Computed values

ZrSn5Ga2O2 in Amm2 / PBEsol / lowest optical phonon at the zone centre (negative if imaginary) -142.1 cm⁻¹
K₂N₂Ti in #164 / LDA / lowest optical phonon at the zone centre (negative if imaginary) 101.0 cm⁻¹
Al₄LuNb₂ in #139 / optB88-vdW / lowest optical phonon at the zone centre (negative if imaginary) 76.88 cm⁻¹
Cu3CoPtNi in P4mm / SevenNet-l3i5 (machine-learned potential) / lowest optical phonon at the zone centre (negative if imaginary) 76.85 cm⁻¹
Cu₂Ni₇ in #162 / PBEsol / lowest optical phonon at the zone centre (negative if imaginary) 122.2 cm⁻¹
V6O in P-31m / PET-OMat-S (machine-learned potential) / lowest optical phonon at the zone centre (negative if imaginary) 117.6 cm⁻¹
C₂F₆Hg₂O₆S₂ in #2, pressure: 3 GPa / SevenNet-0+D3(BJ) (machine-learned potential) / lowest optical phonon at the zone centre (negative if imaginary) 28.65 cm⁻¹
BaPbHgO2Cl2 in Cm / PBEsol / lowest optical phonon at the zone centre (negative if imaginary) 52.90 cm⁻¹ / mean electronic relative permittivity 4.463 / long-wavelength refractive index (mean over directions) 2.113
Pd3Cu3Sn2 in Pmmm / r2SCAN / lowest optical phonon at the zone centre (negative if imaginary) 72.48 cm⁻¹
C₂In₂TaTi₃ in #156 / HSE06 / lowest optical phonon at the zone centre (negative if imaginary) 67.54 cm⁻¹
VRhAuZn in I-4m2 / PET-OMat-S (machine-learned potential) / lowest optical phonon at the zone centre (negative if imaginary) 101.4 cm⁻¹
AlCuMgTe₃ in #8 / PET-OMat-S+D3(BJ) (machine-learned potential) / lowest optical phonon at the zone centre (negative if imaginary) 39.77 cm⁻¹
Ag3NbS2Se2 in Cmm2 / r2SCAN / lowest optical phonon at the zone centre (negative if imaginary) 39.09 cm⁻¹
AgNb₂ in #69 / PET-OMAD-S (machine-learned potential) / lowest optical phonon at the zone centre (negative if imaginary) 59.07 cm⁻¹
AuPdSn₄ in #123 / PBEsol / lowest optical phonon at the zone centre (negative if imaginary) 48.95 cm⁻¹
CdSeSnTe in #38 / rVV10 / lowest optical phonon at the zone centre (negative if imaginary) 18.47 cm⁻¹
Zr2GaB in R-3m / HSE06 / lowest optical phonon at the zone centre (negative if imaginary) 137.4 cm⁻¹
Al₃Bi₃InP in #25 / PET-OMAD-S (machine-learned potential) / lowest optical phonon at the zone centre (negative if imaginary) 25.50 cm⁻¹
Li₂Te₃U in #12 / SevenNet-0 (machine-learned potential) / lowest optical phonon at the zone centre (negative if imaginary) 41.78 cm⁻¹
CaF₆W in #225 / PET-OMat-S (machine-learned potential) / lowest optical phonon at the zone centre (negative if imaginary) 28.33 cm⁻¹
NdYIn2Al4 in P4/mmm / MACE-MPA-0 (machine-learned potential) / lowest optical phonon at the zone centre (negative if imaginary) 78.16 cm⁻¹
Cs2Ag2NiPdSe4 in Pmm2 / PET-OMat-S (machine-learned potential) / lowest optical phonon at the zone centre (negative if imaginary) -47.25 cm⁻¹
AlNbNi₄ in #216 / HSE06 / lowest optical phonon at the zone centre (negative if imaginary) -133.4 cm⁻¹
O₄PbSr₃ in #221 / MACE-MPA-0 (machine-learned potential) / lowest optical phonon at the zone centre (negative if imaginary) -166.6 cm⁻¹
AlNi₂Pd₂ in #139 / PET-OMat-S (machine-learned potential) / lowest optical phonon at the zone centre (negative if imaginary) 109.5 cm⁻¹
O₂Rb₅RhTe in #123 / SevenNet-l3i5+D3(BJ) (machine-learned potential) / lowest optical phonon at the zone centre (negative if imaginary) 31.70 cm⁻¹
BMg₃N₃ in #123 / PBEsol / lowest optical phonon at the zone centre (negative if imaginary) 145.4 cm⁻¹
PtRu in #123 / r2SCAN / lowest optical phonon at the zone centre (negative if imaginary) 154.8 cm⁻¹
NNbO₂Pb in #123 / PBEsol / lowest optical phonon at the zone centre (negative if imaginary) -334.7 cm⁻¹
CoCuPt₄Ru₂ in #123 / r2SCAN (remark: doubtful) / lowest optical phonon at the zone centre (negative if imaginary) 77.67 cm⁻¹
Ag₃MnNi₁₂ in #123 / PBEsol / lowest optical phonon at the zone centre (negative if imaginary) 75.61 cm⁻¹
AgAl₄CoRh₂ in #166 / PBEsol / lowest optical phonon at the zone centre (negative if imaginary) 100.7 cm⁻¹